Q: What does DFT-PBE give for Ag1 Au2 In1 Sn1 in P3m1 (-2.4% (10-10) biaxial strain) (remark: doubtful)?
A: The energy relative to the unstrained cell is 0.713 meV/atom.